In-substituted m-phase HfO2 (P21/c) with an In cation fraction of 6.25% and a compensating O-vacancy fraction of 1.56%, clamped to the polar phase's (001) plane at -2% biaxial strain, in its own lowest orientation, one quasi-random Hf30In2O63 cell by r2SCAN+rVV10 → average QTAIM atomic charge of In 2.00 e, average QTAIM atomic charge of Hf 2.71 e, average QTAIM atomic charge of O -1.36 e
charge-compensated In-doped tetragonal HfO2 (P42/nmc) with In on 18.8% of cation sites and vacancies on 4.69% of O sites, stress-free, one quasi-random Hf26In6O61 cell by r2SCAN+rVV10 (remark: the tetragonal cell is distorted, and is tetragonal only on average) → average QTAIM atomic charge of In 2.00 e, average QTAIM atomic charge of Hf 2.73 e, average QTAIM atomic charge of O -1.36 e